Computed values

crystal	case	functional	remark	result
clean Ru(101̄0)	recoil ejection of Ru from the surface, kick 50° from the outward normal at a random open azimuth to the outermost Ru atom with 8 Ru-Ru bonds to the surface, 0.92 nm² cell at 0 K, single trajectory after a 17.2 eV recoil	r2SCAN molecular dynamics	-	change in potential energy ΔU at t = 132.71 fs 6.96 eV; change in potential energy ΔU at t = 177.47 fs 7.63 eV; change in potential energy ΔU at t = 234.12 fs 7.71 eV
β-Si3N4(0001) with 6.0 NH2 and 6.0 NH per nm²	one impact of a neutral 25 eV Ar atom, incident along the normal, on a line that passes 1.55 Å from H 0.1 Å above the top and 0.40 Å from H 0.8 Å below the top, slab at 0 K, depths below the host's highest atom, negative above it	r2SCAN molecular dynamics	one trajectory, not a mean	change in potential energy ΔU at t = 1.2 fs -0.03 eV; change in potential energy ΔU at t = 7.1 fs 0.08 eV; change in potential energy ΔU at t = 13 fs 0.71 eV; change in potential energy ΔU at t = 19 fs 2.99 eV; change in potential energy ΔU at t = 26 fs 8.80 eV; change in potential energy ΔU at t = 28.7 fs 10.68 eV
free monolayer of h-BN	one impact of a neutral 35 eV Ar atom, incident along the normal, on a line that passes 0.71 Å from B at the top and 0.73 Å from N at the top, slab at 0 K, depths below the host's highest atom, negative above it	r2SCAN molecular dynamics	one trajectory, not a mean	change in potential energy ΔU at t = 64.5 fs 18.99 eV; change in potential energy ΔU at t = 105 fs 18.33 eV; change in potential energy ΔU at t = 141.1 fs 14.41 eV; change in potential energy ΔU at t = 176 fs 17.13 eV; change in potential energy ΔU at t = 208 fs 17.59 eV; change in potential energy ΔU at t = 249.4 fs 13.87 eV
monolayer of WS2	one impact of a neutral 25 eV Ar atom, incident along the normal, aimed at a point 0.1 Å from the middle of the widest gap between the top atoms, on a line that passes 1.73 Å from S at the top and 1.87 Å from S at the top, slab at 0 K, depths below the host's highest atom, negative above it	r2SCAN molecular dynamics	one trajectory, not a mean	change in potential energy ΔU at t = 308.9 fs 5.38 eV
(100) germanium substrate, originally bare with buckled dimers in a p(2×2) pattern, that has taken up 1.6 × 10¹⁴ O atoms cm⁻²	recoil ejection of GeO from the surface, whole GeO group kicked away from the surface along its normal, ligands shared with neighbours included, 3 Ge-Ge, 1 Ge-O and 1 O-Ge surface bonds, Ge 0.82 Å below the topmost atom, 1.28 nm² slab cell at 0 K, single trajectory, 6.565 eV recoil	r2SCAN molecular dynamics	-	change in potential energy ΔU at t = 180.13 fs 5.16 eV; change in potential energy ΔU at t = 237.76 fs 5.16 eV
initially clean Mo(110) surface with N at a coverage of 1.2 × 10¹⁴ cm⁻²	recoil ejection of MoN from the surface, MoN with its shared ligands kicked outward normal to the surface, its Mo bonded to 10 surface Mo atoms and its N atoms making 3 bonds to surface Mo, Mo 1.10 Å under the uppermost atom, 0.84 nm², 0 K, one run at 9.319 eV recoil	r2SCAN molecular dynamics	-	change in potential energy ΔU at t = 14.29 fs 1.80 eV; change in potential energy ΔU at t = 28.73 fs 2.13 eV; change in potential energy ΔU at t = 46.93 fs 3.70 eV; change in potential energy ΔU at t = 63.65 fs 4.18 eV; change in potential energy ΔU at t = 83.3 fs 6.02 eV; change in potential energy ΔU at t = 114.18 fs 6.87 eV
bare TiN(100) slab	one impact of a neutral 5 eV F atom, normal incidence, on a line 1.08 Å from N at the top and 1.12 Å from Ti 0.2 Å below the top, slab at 0 K, depth measured down from the highest host atom, negative above it	r2SCAN molecular dynamics	the total energy wasn't well conserved; one trajectory, not a mean	change in potential energy ΔU at t = 1 fs -2.98 eV; change in potential energy ΔU at t = 7.9 fs -3.68 eV; change in potential energy ΔU at t = 14.7 fs -3.47 eV; change in potential energy ΔU at t = 23.2 fs 1.96 eV; change in potential energy ΔU at t = 26.2 fs 0.60 eV; change in potential energy ΔU at t = 39 fs -0.58 eV
reconstructed amorphous Al₂O₃ with F	one impact of a neutral 25 eV Ar atom, θ = 0° from the surface normal, impact parameter b = 0.41 Å (Al, depth 1.6 Å) and 1.94 Å (O, depth 0.8 Å), T_slab = 0 K, depth = 0 at the topmost host atom, negative above	r2SCAN molecular dynamics	one trajectory, not a mean; a learned potential made the glass	change in potential energy ΔU at t = 240.5 fs 9.25 eV